DFT results

BaCu2Sn (R-3m), on the lattice of BaAu2Sn by r²SCAN => density of states within about 0.2 eV of the Fermi level 0.290 states/eV per atom, mean Fermi velocity 6.569 10⁵ m/s, Drude plasma energy (mean over directions) 3.618 eV, Drude plasma energy (in the basal plane) 4.211 eV, resistivity times mean free path, ρλ (mean over directions) 27.25 10⁻¹⁶ Ω m², resistivity times mean free path, ρλ (in the basal plane) 20.93 10⁻¹⁶ Ω m²
CHf2InZr (P4/mmm) by r²SCAN => density of states within about 0.2 eV of the Fermi level 0.476 states/eV per atom, Drude plasma energy (mean over directions) 3.383 eV, Drude plasma energy (in the basal plane) 3.246 eV, Drude plasma energy (along c) 3.641 eV, resistivity times mean free path, ρλ (mean over directions) 18.50 10⁻¹⁶ Ω m², resistivity times mean free path, ρλ (in the basal plane) 19.73 10⁻¹⁶ Ω m²
Ta5W (P4/mmm) by WC => density of states within about 0.2 eV of the Fermi level 1.160 states/eV per atom
CoLaY (Immm), +0.8% uniaxial strain parallel to [100] by optB88-vdW => density of states within about 0.2 eV of the Fermi level 0.957 states/eV per atom
B2 RuV, +1.5% uniaxial strain parallel to [111] by LAK => density of states within about 0.2 eV of the Fermi level 1.563 states/eV per atom, mean Fermi velocity 3.046 10⁵ m/s, energy relative to the unstrained cell 2.214 meV/atom, uniaxial stress, positive in tension 3.648 GPa
SbSeZr (Immm) by LDA => density of states within about 0.2 eV of the Fermi level 0.173 states/eV per atom
Ba2YO4 (I4/mmm), on the lattice of Ba2InO4 by GGA-PBEsol => density of states within about 0.2 eV of the Fermi level 0.986 states/eV per atom
ordered ScSe0.5Te0.5 (P63/mmc) by r²SCAN-L => density of states within about 0.2 eV of the Fermi level 0.650 states/eV per atom
P2SbSeY4 (P2/m) by GGA-PBEsol => density of states within about 0.2 eV of the Fermi level 0.246 states/eV per atom, shear modulus (Hill average) 53.40 GPa, Young's modulus (Hill average) 131.8 GPa, Poisson's ratio (Hill average) 0.235, longitudinal speed of sound in a polycrystal 5.352 km/s, transverse speed of sound in a polycrystal 3.151 km/s
HfMoNb2 (P4/mmm) by LAK => density of states within about 0.2 eV of the Fermi level 1.139 states/eV per atom, mean Fermi velocity 4.294 10⁵ m/s
Al5Ru3 (Amm2), with the lattice vectors of Ag3Al5 by r²SCAN+SOC => density of states within about 0.2 eV of the Fermi level 0.704 states/eV per atom
Mo4ScTi (F-43m) by SCAN => density of states within about 0.2 eV of the Fermi level 0.757 states/eV per atom
Mo5TaV2 (I4/mmm), with the lattice vectors of TaNb2Mo5 by rMS-RPBEl => density of states within about 0.2 eV of the Fermi level 0.579 states/eV per atom
Hf2N2Ti (R-3m) by r²SCAN (remark: doubtful: the average over energy may be far from the value at the Fermi level itself, and can even change the other way) => density of states within about 0.2 eV of the Fermi level 0.399 states/eV per atom
BaCu2Mg2 (I4/mmm) by GGA-PBEsol => density of states within about 0.2 eV of the Fermi level 0.555 states/eV per atom, shear modulus (Hill average) 17.72 GPa, Young's modulus (Hill average) 46.60 GPa, elastic constant C11 58.82 GPa, elastic constant C12 32.19 GPa, elastic constant C13 32.97 GPa
C2Ge3Pb5 (R3m), at 4 gigapascals by GGA-PBEsol => density of states within about 0.2 eV of the Fermi level 0.225 states/eV per atom
B2Hf2W (P4/mbm), with the lattice vectors of Ta2WB2 by revTPSS => density of states within about 0.2 eV of the Fermi level 0.416 states/eV per atom
CoP (I41md) by GGA-PBEsol => density of states within about 0.2 eV of the Fermi level 0.838 states/eV per atom, mean Fermi velocity 2.769 10⁵ m/s
BaBi2Pd (Cmcm) by vdW-DF-cx => density of states within about 0.2 eV of the Fermi level 0.356 states/eV per atom
CaNSc3 (Pm-3m) by LDA => density of states within about 0.2 eV of the Fermi level 1.315 states/eV per atom
As2BiSc3 (P-3m1) by LDA+U => density of states within about 0.2 eV of the Fermi level 0.330 states/eV per atom
Pd2PtZr (Cmcm) by SOGGA => density of states within about 0.2 eV of the Fermi level 0.265 states/eV per atom
AuGaGdZn2 (I-4m2) by WC => density of states within about 0.2 eV of the Fermi level 0.565 states/eV per atom, spin polarisation near the Fermi level -7.49 %, largest spin moment on one atom 6.970 μB
TiTaW2 (F-43m) by BEEF-vdW => density of states within about 0.2 eV of the Fermi level 1.157 states/eV per atom, mean Fermi velocity 5.104 10⁵ m/s, shear modulus (Hill average) 78.75 GPa, Young's modulus (Hill average) 211.2 GPa, elastic constant C11 322.2 GPa, elastic constant C12 171.6 GPa
InSn2Zr (P4/mmm) by HSE06 => density of states within about 0.2 eV of the Fermi level 0.607 states/eV per atom, mean Fermi velocity 5.805 10⁵ m/s
Al3CuRu2 (Cmmm) by HSE06 => density of states within about 0.2 eV of the Fermi level 0.210 states/eV per atom, shear modulus (Hill average) 115.7 GPa, Young's modulus (Hill average) 288.6 GPa, Poisson's ratio (Hill average) 0.247, longitudinal speed of sound in a polycrystal 6.848 km/s, transverse speed of sound in a polycrystal 3.969 km/s
B2GaO6Sr (R-3), +0.5% equibiaxial strain in (0001) by optB88-vdW => density of states within about 0.2 eV of the Fermi level 0.740 states/eV per atom
Ge8SiC (Imm2) by WC => density of states within about 0.2 eV of the Fermi level 0.089 states/eV per atom
Mo4W5 (P-3m1) by GGA-PBEsol => density of states within about 0.2 eV of the Fermi level 0.508 states/eV per atom
RhTaTi2 (P4/mmm) by LAK => density of states within about 0.2 eV of the Fermi level 0.748 states/eV per atom, mean Fermi velocity 3.784 10⁵ m/s
Pt2CuAl (Pmmm) by r²SCAN => density of states within about 0.2 eV of the Fermi level 0.224 states/eV per atom, Drude plasma energy (mean over directions) 6.401 eV, resistivity times mean free path, ρλ (mean over directions) 12.21 10⁻¹⁶ Ω m², energy relative to the I4/mmm structure 22.01 meV/atom
TiVN (P4/mmm), on the lattice of TiTaN by r²SCAN => density of states within about 0.2 eV of the Fermi level 0.447 states/eV per atom, mean Fermi velocity 2.592 10⁵ m/s, Drude plasma energy (mean over directions) 3.257 eV, Drude plasma energy (in the basal plane) 3.479 eV, Drude plasma energy (along c) 2.761 eV, resistivity times mean free path, ρλ (mean over directions) 17.78 10⁻¹⁶ Ω m²